crystal & system & theory & remark & maximum height of the film's O atoms above its outermost cation plane [Å] \\
\hline
polar Pca2_1 HfO$_2$(001) slab between the (110) faces of two molybdenum electrodes shorted together & 8 cation planes thick, bcc Mo strained to fit the film, abrupt single-domain model, polarization counted from cubic fluorite, with 1/2 H added for each outermost cation at its top interface, polarized toward the top interface, at the interface that the polarization points toward & r2SCAN+rVV10 & not checked against measurements & 0.82 \\